B$_2$O$_3$-I, (01$\bar{1}$1)-oriented surface
functional: r2SCAN meta-GGA
ionization energy: 8.48 eV

V$_5$S$_8$ (C2/m, #12), (110)-oriented surface
functional: r2SCAN meta-GGA
ionization energy: 5.52 eV